Simulation summary

magnesium copper arsenide (MgCuAs) (space group P3m1), (11-20)-oriented surface, 4.1 Å film | HSE (remark: doubtful: it includes the strain energy of another functional's geometry) | surface energy γ 0.72 J m-2
KZnP (space group P63/mmc), (11-20) surface, 8.1 Å film | GGA-PBEsol | surface energy γ 0.59 J m-2
Pt-In compound Pt3In (space group P63/mmc), (0001)-oriented surface, 6.9 Å film | r²SCAN+rVV10 | surface energy γ 1.76 J m-2
Pb4GeTe5 (110) (space group I4), 14.2 Å film | DFT-LDA (remark: doubtful: it includes the strain energy of another functional's geometry) | surface energy γ 0.38 J m-2
sodium silver fluoride (NaAgF2) (space group C2/m), (100)-oriented surface, 13.6 Å film | r²SCAN+D4 | surface energy γ 0.33 J m-2
MgPbSSe (space group P-6m2), (11-20) surface, 4.0 Å film | HSE | surface energy γ 0.14 J m-2
CdPb2SeTe2 (100) (space group Imm2), 8.7 Å film | PET-MAD-S 1.6 (machine-learned potential) | surface energy γ 0.27 J m-2
Cr-Co compound CrCo4 (space group I4/m), (110)-oriented surface, 7.7 Å film | MEAM (force field) | surface energy γ 2.02 J m-2
Ag-Cu-Al compound Ag2Cu3Al (space group P2/m), (001)-oriented surface, 13.1 Å film | DFT-LDA (remark: doubtful: it includes the strain energy of another functional's geometry) | surface energy γ 1.41 J m-2
Ag9Cu (space group P4/mmm), (110) surface, 4.1 Å film | EAM (force field) | surface energy γ 0.98 J m-2
strontium copper germanide (SrCuGe) (space group I41md), (110)-oriented surface, 12.1 Å film | r²SCAN+D3(BJ)-ATM | surface energy γ 1.02 J m-2
zirconium titanium germanide (Zr2Ti3Ge4) (space group P21/c), (100)-oriented surface, 13.0 Å film | r²SCAN | surface energy γ 1.75 J m-2